Simulation summary

perovskite-type Rh3GdB, -3.6% [001] uniaxial strain
functional: r2SCAN meta-GGA
electronic density of states near the Fermi level (within about 0.2 eV): 0.488 states/eV per atom
spin polarization near the Fermi level: 14.11 %
maximum local spin moment: 6.830 Bohr magnetons

trigonal titanium tantalum niobium carbide TiTaNbC3 (P3m1), (10-10) biaxial strain, ε = +0.75%
functional: DFT-LDA
electronic density of states near the Fermi level (within about 0.2 eV): 0.321 states/eV per atom
ΔE vs. the undeformed cell: 2.419 meV per atom
mean in-plane stress (negative in compression): 4.826 GPa

cubic Mg-In compound MgIn3 (Pm-3m)
functional: DFT (PBEsol)
electronic density of states near the Fermi level (within about 0.2 eV): 0.384 states/eV per atom
Hill shear modulus: 9.70 GPa
aggregate Young's modulus Y (VRH): 27.26 GPa
elastic modulus C11: 57.36 GPa
elastic modulus C12: 42.58 GPa
elastic modulus C44: 11.64 GPa

A15 trivanadium silicide (Pm-3n), (001) biaxial strain, ε = +2%
functional: DFT (PBEsol)
electronic density of states near the Fermi level (within about 0.2 eV): 1.326 states/eV per atom
ΔE vs. the undeformed cell: 6.687 meV per atom
mean in-plane stress (negative in compression): 5.701 GPa

monoclinic Nb3TaSi3Ge (Pm), +2.4% [001] uniaxial strain
functional: r2SCAN meta-GGA
electronic density of states near the Fermi level (within about 0.2 eV): 0.402 states/eV per atom
ΔE vs. the undeformed cell: 5.065 meV per atom
uniaxial stress σ (positive in tension): 4.044 GPa

cubic ScI2 (scandium diiodide) (Fm-3m)
functional: rev-vdW-DF2
electronic density of states near the Fermi level (within about 0.2 eV): 1.948 states/eV per atom
average vF: 1.350 10⁵ m/s

PdTe2 (P-3m1), +2% biaxial strain in the (0001) plane
functional: DFT (PBE)
electronic density of states near the Fermi level (within about 0.2 eV): 0.509 states/eV per atom
ΔE vs. the undeformed cell: 6.356 meV per atom
mean in-plane stress (negative in compression): 2.115 GPa

monoclinic Au-Ag-In-Sn compound Au2AgInSn4 (P2/m)
functional: LAK
electronic density of states near the Fermi level (within about 0.2 eV): 0.405 states/eV per atom

face-centered cubic platinum
functional: DFT (PBE)
electronic density of states near the Fermi level (within about 0.2 eV): 1.833 states/eV per atom
average vF: 4.171 10⁵ m/s

rhombohedral lead titanium nitride PbTiN2 (R-3m), P = 6 GPa
functional: DFT-LDA
electronic density of states near the Fermi level (within about 0.2 eV): 0.128 states/eV per atom

monoclinic titanium iridium silicide TiIrSi2 (P21/m), (001) biaxial strain, ε = -1%
functional: DFT (PBEsol)
electronic density of states near the Fermi level (within about 0.2 eV): 0.570 states/eV per atom
ΔE vs. the undeformed cell: 2.369 meV per atom
mean in-plane stress (negative in compression): -2.417 GPa

tetragonal Cu2ScPS2 (I4/mmm)
functional: DFT (PBEsol)
electronic density of states near the Fermi level (within about 0.2 eV): 0.734 states/eV per atom

trigonal Ni-Al compound Ni2Al (P-3m1)
functional: r²SCAN+rVV10
electronic density of states near the Fermi level (within about 0.2 eV): 0.563 states/eV per atom

TiReGe (P-62m)
functional: rSCAN
electronic density of states near the Fermi level (within about 0.2 eV): 0.218 states/eV per atom

ScCrH2 (Pmmm), +2% uniaxial strain along [001], other dimensions held
functional: DFT (PBE)
electronic density of states near the Fermi level (within about 0.2 eV): 0.423 states/eV per atom
average vF: 3.165 10⁵ m/s
spin polarization near the Fermi level: -11.43 %
maximum local spin moment: 1.827 Bohr magnetons

orthorhombic Sn3GeC2 (Imm2)
functional: DFT (PBE)
electronic density of states near the Fermi level (within about 0.2 eV): 0.300 states/eV per atom